Computed values

[r²SCAN] hexagonal MnNi5 intermetallic [P-62m, No. 189]: softest optical mode frequency at q = 0 (negative if unstable) = 145.0 cm⁻¹
[GFN1-xTB (tight binding)] ZnPb4Se5 [R-3m]: softest optical mode frequency at q = 0 (negative if unstable) = -29.61 cm⁻¹
[MACE-MPA-0 (machine-learned potential)] orthorhombic Hf2Pt3Ru3 intermetallic [Pmmm, No. 47]: softest optical mode frequency at q = 0 (negative if unstable) = 82.50 cm⁻¹
[SevenNet-l3i5 (machine-learned potential)] cubic thallium ytterbium fluoride TlYbF3 [Pm-3m, No. 221]: softest optical mode frequency at q = 0 (negative if unstable) = 16.47 cm⁻¹
[r²SCAN] tetragonal ZrVCu2Pb4 intermetallic [P4mm, No. 99]: softest optical mode frequency at q = 0 (negative if unstable) = 11.14 cm⁻¹
[r²SCAN] SrMgAl3 [I-4m2]: softest optical mode frequency at q = 0 (negative if unstable) = 119.4 cm⁻¹
[PET-OMAD-S (machine-learned potential)] tetragonal HfPt2 intermetallic [I4/mmm, No. 139]: softest optical mode frequency at q = 0 (negative if unstable) = 94.34 cm⁻¹
[MACE-MPA-0 (machine-learned potential)] Ba2GaNbO6 [Fm-3m]: softest optical mode frequency at q = 0 (negative if unstable) = 122.4 cm⁻¹
[r²SCAN] tetragonal WAl8 intermetallic [I4/mmm, No. 139]: softest optical mode frequency at q = 0 (negative if unstable) = 128.4 cm⁻¹
[r²SCAN] rhombohedral Ta2VFe3 intermetallic [R-3m, No. 166] (remark: doubtful): softest optical mode frequency at q = 0 (negative if unstable) = 143.4 cm⁻¹
[GGA-PBEsol] tetragonal FeRh2Ga3 intermetallic [P4/mmm, No. 123]: softest optical mode frequency at q = 0 (negative if unstable) = 91.63 cm⁻¹
[MACE-MPA-0 (machine-learned potential)] orthorhombic Mn2Fe5Pd intermetallic [Imm2, No. 44] (remark: not the ground state): softest optical mode frequency at q = 0 (negative if unstable) = 68.95 cm⁻¹